DFT results

[vdW-DF3-opt1] ZrGeS3Se in Cmc21, orthorhombic: electron effective mass = 0.52 m_e